DFT results

a-HfO<sub>2</sub> (6.7 OH/nm²), reaction O-[C3H7Cl2Si]* + HfCp(NMe2)3 → O-Hf(C5H5)(NMe2)2* + [C3H7Cl2Si]NMe2 (HfCp(NMe2)3 = (cyclopentadienyl)tris(dimethylamido)hafnium) at a full inhibitor layer of trichloro(propyl)silane (bound by Si(nPr)Cl3 + H* → SiC3H7Cl2* + HCl; 2.5 per nm²), in-plane cell area 1.19 nm², pressure of the gas 10 Pa
functional: transition-state theory on HSE06-D3(BJ)//r2SCAN+rVV10
remark: not checked against measurements; from a constrained structure, not a true saddle; one patch of a glass that a learned potential made; the final products' energy is unknown; with estimated vibrations
log10 of the net turnover frequency in s⁻¹ at 150 °C, neglecting competing reactions: -42.9
log10 of the net turnover frequency in s⁻¹ at 250 °C, neglecting competing reactions: -36.1
log10 of the net turnover frequency in s⁻¹ at 350 °C, neglecting competing reactions: -31.5